Computed values

Calculations on cubic BN (F-43m) with Ge on 1.56% of the N sites (1.3×10²¹ cm⁻³) (periodic array of neutral dopants, at the undoped r2SCAN lattice, site symmetry 3m, no spin-orbit coupling) with TASK on r2SCAN geometries (remark: not checked against measurements; another form is close in energy, and other methods may prefer it) yield a calculated average energy above EV of the second-lowest majority-spin defect band in the gap of 1.85 eV, a calculated lower band edge of the next-to-lowest majority-spin impurity band in the gap, above EV of 1.70 eV, a calculated E_max of the second-lowest majority-spin gap-state band above the VB edge of 2.04 eV, an occupation of the second majority-spin in-gap impurity band counted up from the lowest of 100 %, a second-lowest majority-spin in-gap impurity-band weight on Ge of 34 % and a proportion of the second-lowest in-gap impurity band localised on the neighbours of Ge (majority spin) of 26 %. Calculations on a nearest-neighbor Ti_Al–Sc_Al pair in w-AlN (charge 0, spin 1/2, about Cs symmetry, nucleus: Al with 4 N at 1.87 to 1.90 Å, 3.16 Å from the atom with the most spin, mean of 2 alike) with r2SCAN on HSE06 geometries (remark: the isotropic part lacks core polarization) yield an isotropic hyperfine parameter a for ²⁷Al of 15.0 MHz and a ²⁷Al anisotropic hyperfine constant b (A∥ = a + 2b) of 1.09 MHz. With ωB97M-V/C-PCM//B3LYP-D4, we obtain for the aqueous cleavage of the Cd-Te bond of Cd(OH)(H2O)2-TeH (a cluster model of CdTe) by water (3 further explicit waters, in pure water, hydrolysis) (remark: this method missed its lab check; a structure keeps a stray imaginary mode; includes the metal's uptake of water; the metal may hold too few waters) a ΔG of the reactant complex vs. separated reactants (25 °C) of -20.4 kJ/mol, a free energy change from the separate reactants to the Cd-Te bond-breaking transition state at 25 °C of 48.4 kJ/mol and a ΔG(separated reactants → product complex) at 25 °C of 42.5 kJ/mol. Calculations on Al(N(CH3)2)(hfac) adsorbed on Al/Cu-terminated θ-CuAl2(101) (hfac: hexafluoroacetylacetonate) with optB88-vdW//rev-vdW-DF2 (remark: the same calculation in rev-vdW-DF2 missed its lab check) yield a formation energy relative to Al(s), CH₄(g), NH₃(g), H₂O(g), HF(g) and H₂(g) of 6.61 eV. Calculations on a nearest-neighbor Hᵢ–O_N pair in beta-Si₃N₄ (P6₃/m) (on the N site with 3 Si neighbours at a mean 1.73 Å, net spin 1 μB at charge -1 and 0 μB at charge -2, in a metastable form at charge -2) with DD-r2SCAN (remark: one charge is never the lowest (negative U); a lower electronic state was found; the pair isn't bound at some charges; such values missed their lab check) yield a PL FWHM (0 K, hole capture, initial charge -2) of 0.83 eV. Calculations on H_i in the interface region of Al₂O₃ on In-terminated InP(001) (9.1 Å into the InP from interface 1, the upper cation-terminated (001) face of InP against Al2O3, bonded to 1 P at charge +1, bonded to 1 In at charge -1) with HISS (remark: one site in one model; a metastable level in HSE06; its depth differs with its charge; the same calculation in HSE06 missed its lab check) yield an ε(0/-1) − E_VBM, InP of 1.17 eV. With r2SCAN ΔSCF on r2SCAN+rVV10 geometries, we obtain for a surface Ti atom (bonded to 5 O, and to O of the adsorbate; 1.6 Å below the adsorbate-free surface's top heavy atom) beside intact adsorbed O3 on hydroxylated anatase TiO2(001), with 4.7 terminal OH per nm² (coverage 0.78 per nm²) (remark: the real surface's full reconstruction is left out; its calibration, in a metal, may not carry over; less sure for a transition metal in a compound) a Ti 2p3/2 binding energy (referenced to the vacuum level of the adsorbate-free surface, calibrated to one measured line) of 463.47 eV. With PBEsol ΔSCF on r2SCAN geometries, we obtain for a nearest-neighbor O_P–N_P pair in zinc-blende InP (F4̄3m) (charge -1, atom: In with 1 N at 2.34 Å, 2 P at 2.73 Å and 1 O at 2.91 Å, 2.3 Å from the defect) (remark: such values missed their lab check, which had only other elements; one k-point can split like atoms by about 0.3 eV) an In 3d core-level binding energy shift from the defect-free crystal of -0.82 eV. With ωB97M-V//ωB97X-D3(BJ), we obtain for the gas-phase reaction Ti(CH₃)Cl₃ + HI → Ti(CH₃)Cl₂I + HCl (remark: this method missed its lab check on activation energies) an enthalpy of the singlet transition state relative to the separated reactants at 298 K of 62.9 kJ/mol. Calculations on a complex of one oxygen vacancy and 2 hydrogen atoms near the interface of amorphous Al₂O₃ with the β-Ga₂O₃(2̄01) substrate (3.3 Å into the β-Ga2O3 from interface 1) with DFT-HSE06 (remark: one site in one model; includes a wider rearrangement of the stack; its depth differs with its charge; not checked against measurements) yield a binding energy (positive if bound) relative to 2 separate atoms of interstitial H 4.3 Å into the β-Ga2O3 (Fermi level at mid-gap of β-Ga2O3) of -0.61 eV. With rev-vdW-DF2, we obtain for adsorbed H atom on the Al-terminated (110) surface of Al₃Ta carrying 17.2 preadsorbed Al per nm² (1.4 nm² cell) (remark: this method missed its lab check on clean surfaces) a formation energy relative to H₂(g) of 0.01 eV and a change in adsorption energy relative to the clean surface (positive = weaker binding) of -0.05 eV. With PBEsol on r2SCAN geometries, we obtain for a Ge_N center in V₂N (P3̄1m) (the lowest of the inequivalent sites, rich limits set by the pure elements or spontaneous vacancies, ignoring other compounds) (remark: not checked against measurements) a Ge impurity formation energy in the V-rich limit, referenced to bulk Ge of 3.23 eV and a Ge impurity formation energy in the N-rich limit, referenced to bulk Ge of 6.60 eV. With DFT-r2SCAN, we obtain for a Ga atom (bonded to 4 O; 3.18 Å from the defect) at an O vacancy holding two H (charge +2; as one H on metal and a hydroxyl; the missing O was bonded to 2 Ga and 1 Zn; nearest metals Ga at 1.8 Å, Ga at 1.9 Å, Zn at 3.2 Å, Ga at 3.4 Å and Ga at 3.5 Å) in amorphous Ga-Zn oxide (Ga:Zn = 2:1) (remark: such values missed their lab check; a learned potential made the glass) a ⁷¹Ga quadrupolar coupling constant C_Q of 22.9 MHz and a quadrupole asymmetry parameter η of 0.26. Calculations on 2H-MoTe₂:V (P63/mmc, [V] = 2.6×10²⁰ cm⁻³, 2% of Mo sites) (bulk layered crystal, periodic array of neutral dopants, at the undoped r2SCAN+rVV10 lattice, no spin-orbit coupling) with r2SCAN on r2SCAN+rVV10 geometries (remark: not checked against measurements) yield a rigid-band EV − EF of the undoped host at the same hole density of 0.097 eV and a rigid-band DOS at EF of the host at the same p-type carrier concentration of 5.3e+21 per eV per cm³. With rev-vdW-DF2, we obtain for the band of the C-O stretch of CO bonded to W (mixed with the C-O stretch of CO bonded to Ru; the lower in wavenumber of 2 such; one mode per cell) at the reacting site after the step W(CO)5* → W(CO)4* + CO* (earlier: W(CO)6 dissociates at its bond to CO) on bare Ru(0001) (1.0 nm² cell) (remark: the product may have lower forms) a d_avg of the bonds involved in the stretching mode of 1.154 Å. Calculations on hydrogen interstitial defect in a-In-Mg-O, In/Mg = 5/1 (mean over samples, Fermi level at the conduction band minimum, against ½H2) with DD-PBE0 (remark: a learned potential made the glass; the activation energy is too high, to judge by measurements on In-Ga-Zn oxides) yield a combined formation (lowest) and long-range migration energy, E_f + Eb, in the +1 charge state of 0.17 eV. Calculations on PtAl2 (Fm-3m) (fluorite-type structure, under a constant hydrostatic pressure of 8 GPa, in tension along [111], other stresses relaxed, stress and strain counted from the hydrostatic state) with DFT-r2SCAN (remark: past the first instability in r2SCAN) yield a d(Pt–Al) of the most stretched bond at tensile strain ε = 22.5% of 2.880 Å, a d(Pt–Al) of the most stretched bond at tensile strain ε = 25% of 2.944 Å, a d(Pt–Al) of the most stretched bond at tensile strain ε = 27.5% of 3.012 Å, a d(Pt–Al) of the most stretched bond at tensile strain ε = 30% of 3.080 Å, a d(Pt–Al) of the most stretched bond at tensile strain ε = 32.5% of 3.148 Å and a d(Pt–Al) of the most stretched bond at tensile strain ε = 35% of 3.219 Å. Calculations on an O atom (bonded to 2 In and 2 Zn; 3.54 Å from the defect) at an O vacancy (charge +2; the missing O was bonded to 4 Zn; nearest metals Zn at 2.1 Å, Zn at 2.4 Å, Zn at 2.5 Å, Zn at 3.1 Å and Zn at 3.2 Å) in amorphous oxide of In and Zn in the atomic ratio 1:5 with DFT-r2SCAN (remark: such values missed their lab check; a learned potential made the glass; includes a lasting rearrangement of the glass; the sign means little, as η is near 1) yield a ¹⁷O NMR quadrupolar coupling parameter C_Q of -1.95 MHz and a quadrupole asymmetry parameter η of 0.92. With r2SCAN+rVV10//rev-vdW-DF2, we obtain for the reaction Si(CH3)(N(C(CH3)(NCH3))(CH3))* → Me-amd* + SiCH3* on Co(0001) (Me-amd: N,N'-dimethylacetamidinate) (remark: not checked against measurements) a reaction energy with each species adsorbed separately of -0.08 eV. Calculations on Sn impurity in RuTi (Pm3̄m) (rich limits set by the pure elements or spontaneous vacancies, ignoring other compounds) with optB86b-vdW on r2SCAN geometries (remark: the same calculation in r2SCAN missed its lab check; this route is in doubt) yield an equilibrium activation energy for diffusion by the Ru vacancy mechanism, relative to its most stable site (Ru-rich limit) of 9.09 eV, an equilibrium Ea for Ti-vacancy-assisted diffusion from the ground-state site, Ru-rich of 4.46 eV, an equilibrium Ea for Ru-vacancy-assisted diffusion from the ground-state site, Ti-rich of 5.04 eV and an equilibrium activation energy for diffusion by the Ti vacancy mechanism, relative to its most stable site (Ti-rich limit) of 6.52 eV. Calculations on the gas-phase reaction HfCp2Cl2 + cyclo[CH2SiH2CH2SiH2] → Hf(CH2SiH2CH2SiH2Cl)Cp2Cl (second reactant: a molecular model of a carbosilane ring of two Si; surface modeled: a low-k organosilicate) with transition-state theory with Eckart tunneling on ωB97M-V//ωB97X-D3(BJ) (remark: not checked against measurements; another of the model's groups binds in the highest saddle, which may lie too low) yield a log10 k_HPL at 100 °C (k in cm³/molecule/s) of -35.3, a log10 k_HPL at 200 °C (k in cm³/molecule/s) of -31.3, a log10 k_HPL at 300 °C (k in cm³/molecule/s) of -28.6 and a log10 k_HPL at 400 °C (k in cm³/molecule/s) of -26.8. Calculations on Zr on Al's site next to interstitial H in α-Al2O3 (R-3c) (charge -1, spin 1/2, about C1 symmetry, nucleus: Al with 6 O at 1.82 to 1.98 Å, 3.63 Å from the atom with the most spin) with PBEsol on HSE06 geometries (remark: the isotropic part lacks core polarization) yield an isotropic hyperfine parameter a for ²⁷Al of 24.6 MHz and a ²⁷Al anisotropic hyperfine constant b (A∥ = a + 2b) of 0.88 MHz. Calculations on Mo on Cd's site in zinc-blende CdTe (F-43m) (net spin 3 μB at charge +1 and 4 μB at charge 0) with DFT-HSE06 yield a (0/+) charge transition level above the VBM of 0.89 eV and a (0/+) charge transition level below the CBM of 0.63 eV. Calculations on an O atom (bonded to 3 In; to 4 In without the defect; 3.82 Å from the defect) at interstitial H (charge -1; as a hydroxyl; nearest metals In at 2.6 Å, In at 2.8 Å, In at 2.8 Å, In at 2.8 Å and In at 2.8 Å) in amorphous In-Zn oxide (In:Zn = 5:1) with DFT-r2SCAN (remark: such values missed their lab check; a learned potential made the glass; it may ionize in a larger cell; metals trap two of the electrons, and in HSE06 such forms are almost never as stable as charge +1; includes a lasting rearrangement of the glass) yield a ¹⁷O NMR quadrupolar coupling parameter C_Q of 5.04 MHz and a quadrupole asymmetry parameter η of 0.52.